DFT results

[BEEF-vdW] Hf3CuZn8 (Cm, monoclinic), V_Zn⁰ (site 1 of 4), 36-atom cell, from the pure elements (remark: doubtful: it includes the strain energy of another functional's geometry): E_f = 0.3 eV
[MACE-MPA-0 (machine-learned potential)] La2BiSbTe2 (P-4m2, tetragonal), Bi_Te⁰, 24-atom cell, from the pure elements: E_f = 1.8 eV
[OFR2] MgAu5Bi (P4/mmm), neutral Au vacancy (10-fold site), 28-atom cell, from the pure elements (remark: doubtful: it includes the strain energy of another functional's geometry): E_f = 0.9 eV
[r2SCAN] YPd4Zn8 (C2/m), neutral Zn vacancy (site 1 of 4), 26-atom cell, from the pure elements: E_f = 0.9 eV
[r2SCAN] BaSrZn2 (P4/mmm, tetragonal), H_i⁰, 32-atom cell, from the pure elements: E_f = -0.4 eV
[SCAN+rVV10] MgLa2Cu3Zn4 (P-4m2, tetragonal), V_Zn⁰ (site 2 of 3), 40-atom cell, from the pure elements (remark: doubtful: it includes the strain energy of another functional's geometry): E_f = 1.4 eV
[HSE06] Cu2ZnSiSSe3 (P1, triclinic), V_Se⁰ (site 1 of 2), 40-atom cell, from the pure elements (remark: doubtful: it includes the strain energy of another functional's geometry): E_f = 3.1 eV
[PBEsol+D3] NaLiH2S2 (C2), neutral S vacancy, 24-atom cell, from the pure elements (remark: doubtful: it includes the strain energy of another functional's geometry): E_f = 2.5 eV
[SevenNet-l3i5 (machine-learned potential)] Hf9TiIn2 (P4/mmm, tetragonal), Ti_In⁰, 24-atom cell, from the pure elements: E_f = 0.6 eV
[HSE06] Ba3Sc2ZrO9 (P-3m1), neutral O vacancy (next to 2 Sc), 30-atom cell, from the pure elements (remark: doubtful: it includes the strain energy of another functional's geometry): E_f = -1.8 eV
[PBEsol] Ag6TaNbS8 (P-4m2, tetragonal), V_Ag⁰ (site 2 of 3), 32-atom cell, from the pure elements: E_f = 1.0 eV
[PBEsol] silica (SiO2) (P1, triclinic), V_O⁰ (site 7 of 8), 24-atom cell, Si-rich: E_f = 1.4 eV
[WC] Mg2Zn3SSe4 (R3m, rhombohedral), V_Se⁰ (next to 4 Mg), 40-atom cell, from the pure elements (remark: doubtful: it includes the strain energy of another functional's geometry): E_f = 3.6 eV
[HSE06] Zr3NO (R-3, rhombohedral), V_N⁰, 30-atom cell, from the pure elements (remark: doubtful: it includes the strain energy of another functional's geometry): E_f = 3.4 eV
[PET-OMat-S (machine-learned potential)] Cd3Zn3S4Se2 (P-4m2, tetragonal), V_Se⁰, 24-atom cell, from the pure elements: E_f = 2.7 eV
[LDA] Ga7AlAs8 (Cm, monoclinic), V_As⁰ (site 8 of 8), 48-atom cell, from the pure elements (remark: doubtful: it includes the strain energy of another functional's geometry): E_f = 3.4 eV
[MACE-MPA-0+D3(BJ) (machine-learned potential)] Sr4Te3 (R-3m, rhombohedral), Te_i⁰, 28-atom cell, Sr-rich: E_f = -0.4 eV
[r2SCAN] CdZn5S4Te2 (P3m1, trigonal), V_Zn⁰ (site 5 of 5), 36-atom cell, from the pure elements: E_f = 3.9 eV
[r2SCAN] PdNi5Se8 (I-4m2), neutral Ni vacancy (4-fold site), 28-atom cell, from the pure elements: E_f = 0.6 eV
[PBEsol] cesium tetraiodomercurate (Cs2HgI4) (P21, monoclinic), Cs_i⁰, 28-atom cell, from the pure elements: E_f = -0.9 eV
[r2SCAN] pseudo-hollandite TlCr5S8, V_S⁰ (site 2 of 4), 28-atom cell, from the pure elements (remark: not the ground state): E_f = 3.6 eV
[HSE06] CsNa2Bi (Pmmn, orthorhombic), V_Na⁰, 32-atom cell, from the pure elements (remark: doubtful: it includes the strain energy of another functional's geometry): E_f = 1.3 eV
[r2SCAN] Sc8C2O (C2/m, monoclinic), C_i⁰, 33-atom cell, from the pure elements: E_f = -2.4 eV
[mBEEF] K2NbSnO6 (Fm-3m), neutral Nb vacancy, 40-atom cell, from the pure elements (remark: doubtful: it includes the strain energy of another functional's geometry): E_f = 20.4 eV
[BEEF-vdW] V2Fe3Ge (P63/mmc, hexagonal), v_V⁰, 36-atom cell, from the pure elements (remark: doubtful: it includes the strain energy of another functional's geometry): E_f = 2.8 eV
[r2SCAN+rVV10] PbCdSeTe (P1, triclinic), Te_Cd⁰ (site 2 of 3), 36-atom cell, from the pure elements (remark: doubtful: it includes the strain energy of another functional's geometry): E_f = 1.7 eV
[r2SCAN+rVV10] W3MoO8 (Cm, monoclinic), V_W⁰ (site 3 of 3), 36-atom cell, from the pure elements (remark: doubtful: it includes the strain energy of another functional's geometry): E_f = 0.6 eV
[PET-OMat-S+D3(BJ) (machine-learned potential)] NaTaOCl4, neutral Ta vacancy in a sheet, 28-atom cell, from the pure elements: E_f = 11.3 eV
[HSE06] NaSr4B3N6 (Im-3m, cubic), Sr_i⁰, 28-atom cell, from the pure elements (remark: doubtful: it includes the strain energy of another functional's geometry): E_f = 6.1 eV
[PBEsol] SrMo2Si2C (P4/mmm, tetragonal), V_Si⁰, 24-atom cell, from the pure elements: E_f = 2.2 eV
[PBEsol] Ag3Al5 (P4mm), neutral Ag vacancy (site 3 of 3), 32-atom cell, Al-rich: E_f = 0.6 eV
[PET-OMat-S (machine-learned potential)] ThCr2Si2-type SrCo2Si2 (I4/mmm), neutral Si vacancy, 25-atom cell, from the pure elements: E_f = 2.9 eV